Q: What does LDA give for Zr3InCN3 [P4/mmm] (remark: doubtful: it includes the strain energy of another functional's geometry)?
A: The mixing enthalpy with respect to Pm3̄m In₄CN₃ and Pm3̄m Zr₄CN₃ is 82.31 meV per atom.

Q: What does PBEsol give for In₂Zr₂CN₃ [P4/mmm, #123] (remark: doubtful: the cell and its end members may not have kept one structure)?
A: The mixing enthalpy with respect to Pm3̄m In₄CN₃ and Pm3̄m Zr₄CN₃ is 103.0 meV per atom.